Calculated properties

AlBN2 (P3m1), -1% biaxial strain in the (0001) plane
functional: GW (G0W0 from PBE)
computed minimum direct energy gap: 6.378 eV

BaSrZrTiO6 (F-43m), +2% biaxial strain in the (001) plane
functional: rigid-ion Morse (force field)
average volume per atom: 13.8 Å^3/atom

zinc-blende BeSe (F-43m)
functional: DFT (r2SCAN)
bulk elastic modulus: 80 GPa
experiment: bulk modulus = 92 GPa (zincblende)

PtCuIn (F-43m)
functional: DFT-PBEsol
ΔE_f: -0.09 eV atom⁻¹

TaNb (Cmmm), on the lattice of TaMo
functional: DFT-PBEsol
electronic DOS in a window of about ±0.2 eV centered on the Fermi energy: 1.283 states/eV per atom
⟨v_F⟩: 5.729 10⁵ m/s
VRH shear modulus G: 58.94 GPa
Young's modulus (Voigt–Reuss–Hill average): 164.1 GPa
Poisson's ratio ν_H in the Hill approximation: 0.392
v_L (polycrystal): 4.889 km/s

KLiTa2O6 (R3), +3% uniaxial strain along [0001]
functional: DFT-PBEsol
remark: doubtful
hole effective mass m_h* harmonically averaged over directions: 1.747 mₑ

Co3NiSiPb (P3m1)
functional: DFT-PBEsol
magnetic moment: 0.39 Bohr magnetons per atom

chalcopyrite LiInTe2, +3% biaxial strain in the (001) plane
functional: DFT-PBE
remark: without LO-TO splitting
highest-frequency Γ mode without LO–TO splitting: 280 1/cm

cubic ZrN, +2.25% uniaxial strain along [001], other dimensions held
functional: PET-OMAD-S (machine-learned potential)
E_strained − E_unstrained: 8.881 meV per atom
uniaxial normal stress (compression negative): 10.29 GPa

wurtzite LiF (P6_3mc)
functional: PBE0@PBE
computed bandgap: 10.64 eV
experiment: LiF (Fm-3m): band gap = 14.2 eV (single crystal, direct)

T1-phase NaNbO3
functional: WC
computed bandgap: 1.72 eV
experiment: NaNbO3 (Pbcm): band gap = 3.4 eV (photoconductivity)

PbSnO2, two-dimensional crystal, +2% biaxial strain in its plane
functional: DFT-PBE
minimum optical phonon frequency ω_min at the Γ point (imaginary modes negative): 86.18 1/cm